Within r2SCAN+U, K4Ni3F12 [I4/mmm] is found to have a crystal density of 3.65 g/cm³, an energy above the lowest-energy combination of other phases of 33 meV/atom and a N(EF) of 0.07 per eV per atom. Ta2Os5IrB [P4/nmm] was studied in DFT-r2SCAN, where its crystal density equals 19.95 g/cm³, its energy above the lowest-energy combination of other phases equals 32 meV/atom, its atomization energy per atom equals 8.12 eV/atom and its N(EF) equals 0.54 per eV per atom.